Q: What does r²SCAN+U give for CuMn₂O₂₄P₆V₃ (space group P1)?
A: The max. atomic-sphere spin moment ms is 4.32 μ_B.